| Crystal | Symmetry | System | lab value | Method | Remark | Static relative permittivity |
|---|---|---|---|---|---|---|
| Cs2F6Si | #225 | +2% axial strain in the [111] direction | - | PBEsol | - | 6 |
| β-Si3N4 | P63/m | - | static permittivity 7.9 (ceramic, hot-pressed, at 10 GHz) | PBE | - | 8 |
| ordered Ge2.5Si0.5N4 | #166 | - | - | PBEsol | - | 15 |
| ordered Cs0.5K0.5Cl | #166 | - | - | PBEsol | - | 6 |
| α-cristobalite SiO2 | P41212 | +3.6% biaxial strain in the (001) plane, other dimensions held | unstrained SiO2 (cristobalite, P41212): static permittivity 3.81 (ceramic, microwave frequency) | PBEsol | - | 4 |
| ordered K0.5Na0.5Cl | #164 | +1.5% biaxial strain parallel to (0001), zero out-of-plane strain | - | PBE | - | 7 |
| MoSSe | P-3m1 | +3% uniaxial strain along [0001] | - | PBE+D3(BJ) | - | 13 |
| ordered Sc0.5In0.5N | #156 | - | - | PBEsol | - | 13 |
| cubic F6Rb2Si | - | +1% axial strain in the [001] direction | - | PBE | - | 6 |
| SZn | #156 | - | SZn (β, F-43m): static permittivity 8.3 | r²SCAN | - | 8 |
| C2K2O6Sr | #166 | - | - | PBEsol | - | 7 |
| vacancy-ordered double perovskite Cl6Cs2Pt | #225 | +1.5% (001) biaxial strain | - | PBEsol | - | 6 |
| dolomite C2CaMgO6 | - | -2.4% (0001) biaxial strain | unstrained C2CaMgO6 (dolomite, R-3): static permittivity 8 | PBEsol | - | 8 |
| alpha-CoNaO2 | - | +1% axial strain in the [1-100] direction | - | PBEsol | doubtful | 11 |
| wurtzite AlN | - | +1.5% (0001) biaxial strain | unstrained AlN (hexagonal, P63mc): static permittivity 8.5 | PBE | - | 9 |
| GaLiS2 | #164 | -1.5% (0001) biaxial strain | - | PBEsol | - | 20 |
| wurtzite MgTe | - | +1.6% axial strain in the [0001] direction | unstrained MgTe (β, wurtzite, P63mc): static permittivity 6.1 | PBE | - | 8 |
| K2PdC2 | P-3m1 | on the lattice of Rb2PdC2 | - | PBEsol | doubtful | 13 |
| 4H-SiC | P63mc | - | static permittivity 9.7 (4H, 300 K) | PBE+D3(BJ) | - | 10 |
| trigonal Cr2K3NaO8 | - | - | - | PBE | - | 11 |
| Be2MgP2 | #164 | -2.4% axial strain in the [11-20] direction | - | PBE | - | 17 |
| AlO6ScY2 | #187 | at p = 3 GPa | - | PBEsol | - | 18 |
| SiSnO4 | P-4m2 | - | - | PBEsol | - | 32 |
| O2Ti | #154 | - | O2Ti (phase not stated): static permittivity 96 (ceramic) | PBE | - | 8 |